Computed values

GW (G₀W₀@HSE06) run on hexagonal WSi2 (space group #180) finished: calculated direct band gap = 0.95 eV, quasiparticle weight at the valence band maximum = 0.79, QP renormalization factor Z_CBM = 0.80, calculated band gap with SOC = 0.29 eV, calculated spin-orbit-corrected direct band-gap energy = 0.92 eV; vs experiment: WSi2 (hexagonal, P6222): band gap = 0.4 eV (film, resistivity vs temperature)
HSE06 run on BiZnF5 (space group C2/c) finished: calculated direct band gap = 5.64 eV, calculated band gap with SOC = 5.00 eV, calculated spin-orbit-corrected direct band-gap energy = 5.00 eV
HSE06 run on AcSb (space group #225) finished: calculated direct band gap = 0.63 eV, calculated band gap with SOC = 0.00 eV
r²SCAN run on Cs2Zn(SO4)2·6H2O Tutton's salt finished: calculated direct band gap = 5.56 eV
HSE06 run on Nb3SeBr7 (space group P3m1) finished: calculated direct band gap = 1.56 eV, calculated band gap with SOC = 1.56 eV
HSE06 run on Ti2ZrSe6 (space group #12) finished: calculated direct band gap = 0.44 eV, calculated band gap with SOC = 0.06 eV, calculated spin-orbit-corrected direct band-gap energy = 0.26 eV
HSE06 run on Sr6Te3Se2S (space group C2/m) finished: calculated direct band gap = 2.65 eV, calculated band gap with SOC = 2.22 eV, calculated spin-orbit-corrected direct band-gap energy = 2.46 eV
r²SCAN+U+rVV10 run on WNa2CsBr8 (space group #2) finished: calculated direct band gap = 0.76 eV, calculated band gap with SOC = 0.67 eV